With HSE06@PBE, we obtain for Zr3HfO8 (space group I-42m) a computed widest gap near the Fermi level of 6.163 eV and a computed gap between filled and empty levels of 6.163 eV.

Calculations on Ag substituting for Zn in Cd3ZnSe4 (space group P-43m) (1 in 4) with GGA-PBE (remark: doubtful: it includes the strain energy of another functional's geometry) yield a substitution energy of 1.83 eV.

Calculations on the (111) facet of fluorite CaF2 (9.4-Å-thick slab) with GGA-PBE yield an electron affinity of 1.31 eV.

Calculations on AlScO3 (space group R-3) with GGA-PBE (remark: without LO-TO splitting) yield a top optical phonon of 676 cm-1.

Calculations on HfTiO4 (space group C2/m) with GGA-PBEsol yield a volume of 13.0 Å³/atom.

Calculations on SnIn2Cu3Au3 (space group P3m1) with PBE+D3(BJ) yield a density of states within about 0.4 eV of the Fermi level of 0.342 states/eV per atom.

With r²SCAN, we obtain for the (11-20) facet of AlWN2 (space group P3m1) (7.4-Å-thick slab) a density of states within about 0.2 eV of the Fermi level of 0.141 states/eV per atom.

Calculations on a freestanding sheet of TiSSe (space group P3m1) (2-layer stack) with LDA yield a cleavage energy of 0.31 J/m2.

Calculations on Ga3AlSb4 (space group P-43m) with r²SCAN yield a lattice constant a of 6.148 Å.

With r2SCAN+SOC, we obtain for W2TaSi6 (space group C2/m) a density of states within about 0.4 eV of the Fermi level of 0.209 states/eV per atom.

Calculations on lead replacing bismuth (Pb_Bi) in Bi2ZnAlCu12 (space group P-6m2) (x_Pb = 16.7%) with GGA-PBEsol yield a lattice constant a of 5.461 Å, a lattice constant c of 8.434 Å, a mean distance from the doped site to its 12 nearest neighbours of 2.708 Å and a change in volume per atom of -0.546 %.

With HSE06@PBE, we obtain for HgMgTe2 (space group R3m) a computed band gap of 0.95 eV.

Calculations on a freestanding sheet of 4H-PbI2 (space group P63mc) (1-layer-thick film) with PBE+D3(BJ) yield a cleavage energy of 0.20 J/m2.

Calculations on P substituting for Ge in GeSi3 (space group P-4m2) (1 in 8) with GGA-PBEsol yield a substitution energy of 0.13 eV.

With GGA-PBEsol, we obtain for the (100) facet of monoclinic AlGaO3 (17.5-Å-thick slab) an electron affinity of 3.72 eV.

Calculations on titanium replacing scandium (Ti_Sc) in ZnScSi (space group P-6m2) (x_Ti = 16.7%) with GGA-PBE yield a density of states within about 0.4 eV of the Fermi level of 0.411 states/eV per atom.

Calculations on a (001) film of MoSi2 (about 8 Å thick) with rev-vdW-DF2 yield a computed band gap of 0.00 eV.

With SevenNet-l3i5 (machine-learned potential), we obtain for Cd2SrBaNa4Sb4 (space group Pm) a volume of 31.0 Å³/atom.

With PBE0@PBE, we obtain for Al6AsP5 (space group Cm) a computed band gap of 2.86 eV.

Calculations on PtLi2H4 (space group I4/mmm) with LAK yield a computed widest gap near the Fermi level of 2.358 eV and a computed gap between filled and empty levels of 2.358 eV.

Calculations on Zr2Hf3N5 (space group R-3m) with GGA-PBEsol yield a density of states within about 0.4 eV of the Fermi level of 0.321 states/eV per atom.

With r2SCAN+rVV10, we obtain for the (010) surface of HfTiGe2 (space group Amm2) (3.8 Å film) a computed band gap of 0.00 eV.

Calculations on Zn5MnSe6 (space group Pmm2) with GGA-PBE yield a lattice constant a of 4.066 Å, a lattice constant b of 12.21 Å and a lattice constant c of 5.752 Å.

With r²SCAN, we obtain for the (110) facet of PtRuNb2 (space group P4/mmm) (8.1-Å-thick slab) a surface energy of 2.46 J/m2.